According to DFT (PBEsol), PbSn$_3$Cs$_4$F$_{12}$ in Im$\bar{3}$m (remark: doubtful: the cell and its end members may not have kept one structure) has a formation energy referenced to the Pm$\bar{3}$m phases of CsPbF$_3$ and CsSnF$_3$ of -0.146 meV atom⁻¹.